Calculated properties

GaP0.375Sb0.625/AlP on GaAs(110) / HSE06 with spin–orbit coupling / calculated Eg(AlP) 2.05 eV